[r2SCAN] ZnSe [F-43m], Lomer edge dislocation, Burgers vector 1/2⟨110⟩, line along ⟨110⟩, glide plane (001), lowest core structure found, dipole array with cores 19 Å apart (remark: not checked against measurements; the crystal between the cell's cores is strongly sheared): shortest Zn-Se bond (at the Se core) = 2.33 Å, longest Zn-Se bond (at the Se core) = 2.67 Å, Se-Se bond length (at the Se core) = 2.47 Å